Computed values

When CuIrNiAl [Pmmm] is calculated with HSE06, the average DOS within approximately ±0.2 eV of the Fermi level is 0.301 states/eV per atom, the ⟨vF⟩ is 5.550 10⁵ m/s, the G_Hill is 90.33 GPa, the Young's modulus (Voigt–Reuss–Hill average) is 236.8 GPa, the Voigt-Reuss-Hill Poisson ratio ν_VRH is 0.311 and the longitudinal wave speed cL in a polycrystal is 5.359 km s⁻¹.
We ran HSE06 on RbGeO [I4/mmm] (at 1 GPa) and found that its average DOS within approximately ±0.2 eV of the Fermi level is 0.138 states/eV per atom.
When VCoGe2 [P4/nmm] (-1% biaxial strain in the (001) plane) is calculated with optB88-vdW, the average DOS within approximately ±0.2 eV of the Fermi level is 0.806 states/eV per atom, the energy relative to the unstrained structure is 2.367 meV/atom and the average in-plane stress (tensile positive) is -2.732 GPa.
When NiCoPd3Al [P-6m2] (on the lattice of NiAuPd3Al) is calculated with r2SCAN, the average DOS within approximately ±0.2 eV of the Fermi level is 0.678 states/eV per atom, the degree of spin polarisation around EF is -46.85 % and the maximum local spin moment is 2.310 μ_B.
We ran r2SCAN+rVV10 on GePbC [Ima2] (at 9 GPa) and found that its average DOS within approximately ±0.2 eV of the Fermi level is 0.337 states/eV per atom.
We ran r2SCAN on Ta2AuAg [Pmma] and found that its average DOS within approximately ±0.2 eV of the Fermi level is 0.817 states/eV per atom.
We ran HSE06 on Ba2TaTiO6 [P4/mmm] and found that its average DOS within approximately ±0.2 eV of the Fermi level is 0.194 states/eV per atom, its G_Hill is 111.6 GPa, its Young's modulus (Voigt–Reuss–Hill average) is 278.5 GPa, its elastic stiffness constant C11 is 355.3 GPa, its elastic stiffness constant C12 is 109.6 GPa and its elastic stiffness constant C13 is 103.9 GPa.
We ran LDA+SOC on B11 TiAu (+2% biaxial strain in the (001) plane) and found that its average DOS within approximately ±0.2 eV of the Fermi level is 0.577 states/eV per atom and its ⟨vF⟩ is 3.606 10⁵ m/s.
When NiAl3 [P63/mmc] (on the lattice of IrAl3) is calculated with rSCAN, the average DOS within approximately ±0.2 eV of the Fermi level is 0.503 states/eV per atom.
When MnAgIn2Te4 [I-42m] is calculated with PBEsol, the average DOS within approximately ±0.2 eV of the Fermi level is 0.356 states/eV per atom, the degree of spin polarisation around EF is -75.89 %, the G_Hill is 10.07 GPa, the Young's modulus (Voigt–Reuss–Hill average) is 27.77 GPa, the elastic stiffness constant C11 is 49.53 GPa and the elastic stiffness constant C12 is 32.42 GPa.
We ran PBEsol on Cs2TlGaCl6 [P4/mmm] and found that its average DOS within approximately ±0.2 eV of the Fermi level is 0.183 states/eV per atom.
When LiMgLa2Ru2Si4 [C222] (+3% biaxial strain in the (001) plane) is calculated with LDA, the average DOS within approximately ±0.2 eV of the Fermi level is 0.799 states/eV per atom.
When Ti3Co2NiSi3 [Cm] is calculated with PBEsol, the average DOS within approximately ±0.2 eV of the Fermi level is 0.582 states/eV per atom.
When Y3Sc3RhPbSi [P-6] is calculated with r2SCAN (remark: doubtful: the average over energy may be far from the value at the Fermi level itself, and can even change the other way), the average DOS within approximately ±0.2 eV of the Fermi level is 0.967 states/eV per atom.
When Ta2Co [I4/mcm] (+1.5% uniaxial strain along [110]) is calculated with r2SCAN (remark: doubtful: the average over energy may be far from the value at the Fermi level itself, and can even change the other way), the average DOS within approximately ±0.2 eV of the Fermi level is 0.832 states/eV per atom.
We ran OFR2 on Ta3Ti3Ir2 [R32] (on the lattice of Zr3Ti3Ir2) and found that its average DOS within approximately ±0.2 eV of the Fermi level is 0.874 states/eV per atom.
We ran PBEsol on NpRh2Ge2 [I4/mmm] (+1.5% biaxial strain in the (110) plane, other dimensions held) and found that its average DOS within approximately ±0.2 eV of the Fermi level is 1.833 states/eV per atom, its degree of spin polarisation around EF is 75.28 %, its maximum local spin moment is 3.684 μ_B, its energy relative to the unstrained structure is 8.061 meV/atom and its average in-plane stress (tensile positive) is 4.967 GPa.
We ran r2SCAN on Zn3PrBi2 [P-3m1] (+2.4% biaxial strain in the (0001) plane) and found that its average DOS within approximately ±0.2 eV of the Fermi level is 0.875 states/eV per atom, its degree of spin polarisation around EF is 68.44 % and its maximum local spin moment is 2.127 μ_B.
When AuCd4 [I4/mmm] is calculated with HSE12s (remark: doubtful: it relaxed to a cell whose proportions differ from the given one's by over 8%), the average DOS within approximately ±0.2 eV of the Fermi level is 0.292 states/eV per atom.
We ran SCAN+rVV10 on CrSeS [P3m1] and found that its average DOS within approximately ±0.2 eV of the Fermi level is 0.482 states/eV per atom, its ⟨vF⟩ is 4.433 10⁵ m/s, its degree of spin polarisation around EF is 52.98 % and its maximum local spin moment is 2.754 μ_B.
We ran SCAN on Hf2ZrTiN4 [C2/m] (+3% biaxial strain in the (100) plane) and found that its average DOS within approximately ±0.2 eV of the Fermi level is 0.370 states/eV per atom.
When V6C3O [R3] is calculated with vdW-DF-C09, the average DOS within approximately ±0.2 eV of the Fermi level is 0.523 states/eV per atom.
We ran PBEsol on URhGa5 [P4/mmm] and found that its average DOS within approximately ±0.2 eV of the Fermi level is 0.657 states/eV per atom.
We ran HSE06 on TiAlMo5 [Fmm2] (at 3 GPa) and found that its average DOS within approximately ±0.2 eV of the Fermi level is 0.525 states/eV per atom.
When Al2NAs [Pmma] is calculated with BEEF-vdW, the average DOS within approximately ±0.2 eV of the Fermi level is 0.020 states/eV per atom.
When Pt2CuAl [Pmmm] is calculated with HSE06, the average DOS within approximately ±0.2 eV of the Fermi level is 0.174 states/eV per atom, the ⟨vF⟩ is 11.16 10⁵ m/s, the G_Hill is 79.79 GPa, the Young's modulus (Voigt–Reuss–Hill average) is 212.1 GPa, the energy relative to the P4/mmm phase is 8.90 meV/atom and the Voigt-Reuss-Hill Poisson ratio ν_VRH is 0.329.
When Ti2Co7 [Fmmm] is calculated with r2SCAN (remark: doubtful), the average DOS within approximately ±0.2 eV of the Fermi level is 0.888 states/eV per atom, the degree of spin polarisation around EF is -47.08 % and the maximum local spin moment is 1.816 μ_B.
We ran PBEsol on Co5Al2In [Cmmm] and found that its average DOS within approximately ±0.2 eV of the Fermi level is 1.073 states/eV per atom, its degree of spin polarisation around EF is -45.68 % and its maximum local spin moment is 1.699 μ_B.
When Pt3SSe3Te2 [Cm] (-1% biaxial strain in the (001) plane) is calculated with HSE06, the average DOS within approximately ±0.2 eV of the Fermi level is 0.184 states/eV per atom.
When TiTaS2Se2 [C2/m] is calculated with HSE06+D3(BJ), the average DOS within approximately ±0.2 eV of the Fermi level is 0.272 states/eV per atom.
When Pt3Fe2Co [Pmm2] is calculated with TM, the average DOS within approximately ±0.2 eV of the Fermi level is 0.741 states/eV per atom, the degree of spin polarisation around EF is -56.78 % and the maximum local spin moment is 2.846 μ_B.
When PbGe3C2 [P3m1] (-0.75% biaxial strain in the (11-20) plane) is calculated with PBEsol, the average DOS within approximately ±0.2 eV of the Fermi level is 0.144 states/eV per atom, the energy relative to the unstrained structure is 1.088 meV/atom and the average in-plane stress (tensile positive) is -1.347 GPa.